{"formula": "intermetallic MoWIr4In2", "sg": "No. 123", "xc": "PET-OMat-S (machine-learned potential)", "energy of formation [eV/atom]": -0.20}
{"formula": "intermetallic NbRuCoPt", "sg": "No. 47", "case": "+3% biaxial strain in the (001) plane", "xc": "HSE06 hybrid DFT", "calculated band gap [eV]": 0.00}
{"formula": "intermetallic AgCu2In5", "sg": "No. 8", "case": "-2.4% biaxial strain in the (001) plane, other dimensions held", "xc": "r2SCAN meta-GGA", "energy relative to the unstrained cell [meV/atom]": 12.10, "mean in-plane stress, positive in tension [GPa]": -4.112}
{"formula": "Na2TaNbO6", "sg": "Imm2", "xc": "HSE06 hybrid DFT", "energy of formation [eV/atom]": -2.69}